Fe2CoNi [Pmmm], (110) surface, 6.2 Å film
functional: PBE
total magnetic moment per atom: 2.0 μB/atom

CaMn2P2 [P-3m1], (11-20) surface, 5.6 Å film
functional: PBEsol
total magnetic moment per atom: 0.9 μB/atom

NiGaS<sub>2</sub>Br<sub>2</sub>, two-dimensional (2D) nanosheet
functional: LDA
total magnetic moment per atom: 0.0 μB/atom

Fe<sub>4</sub>Ni intermetallic [C2/m, #12], (100) facet, 11.6 Å thin film
functional: PBE
total magnetic moment per atom: 2.3 μB/atom

B2 CoFe [Pm-3m], (110) surface, 12.1 Å film
functional: PBEsol
total magnetic moment per atom: 2.3 μB/atom

copper iron antimonide Cu<sub>3</sub>FeSb<sub>2</sub> [P4mm, #99]
functional: PBE
total magnetic moment per atom: 0.4 μB/atom

Fe<sub>5</sub>CoNi<sub>4</sub> intermetallic [P2/m, #10], (110) facet, 8.5 Å thin film
functional: PBEsol
total magnetic moment per atom: 1.8 μB/atom

CoNiSi2 [Pmm2]
functional: r2SCAN+rVV10
total magnetic moment per atom: 0.1 μB/atom

RuCoAl [I4mm], (100) surface, 7.1 Å film
functional: PBE
total magnetic moment per atom: 0.5 μB/atom

Na4IrO4 [I4/m], (001) surface, 7.1 Å film
functional: r2SCAN
remark: doubtful
total magnetic moment per atom: 0.3 μB/atom

vanadium niobium oxide VNbO<sub>4</sub> [I-4m2, #119], (100) facet, 5.8 Å thin film
functional: PBEsol
total magnetic moment per atom: 0.2 μB/atom

iron germanide Fe<sub>3</sub>Ge, (111)-oriented film, ~8 Å thick, outermost Fe replaced by Pt
functional: PBEsol
total magnetic moment per atom: 0.9 μB/atom

nickel silicide NiSi<sub>2</sub>, (111)-oriented film, ~9 Å thick, outermost Si replaced by V
functional: PBE
total magnetic moment per atom: 0.3 μB/atom

Ba<sub>2</sub>SbVO<sub>6</sub> [Pm, #6]
functional: LDA+U
total magnetic moment per atom: 0.1 μB/atom

L10 NiPd (110), 9.4 Å thin film
functional: r2SCAN
total magnetic moment per atom: 0.6 μB/atom

Cr3S4 [C2/m], (001) surface, 5.2 Å film
functional: PBE
remark: not the ground state
total magnetic moment per atom: 0.2 μB/atom